With rVV10, we obtain for orthorhombic LaBrI₂ (space group Cmcm) (-3% biaxial strain in the (010) plane) (remark: without LO-TO splitting) a highest optical phonon frequency at Γ of 164 cm⁻¹.
Calculations on orthorhombic SrLuAgS₃ (space group Cmcm) with DFT-PBEsol yield a hole conductivity effective mass (directional harmonic mean) of 0.503 m_e, an isotropic shear modulus μ (Hill approximation) of 23.95 GPa, an isotropic Young's modulus in the Voigt–Reuss–Hill (VRH) scheme of 63.39 GPa, a Γ-point frequency of the computational cell's topmost phonon branch of 303.6 cm⁻¹, a Hill-averaged Poisson ratio of 0.324 and a longitudinal wave velocity of the polycrystalline aggregate of 3.909 km/s.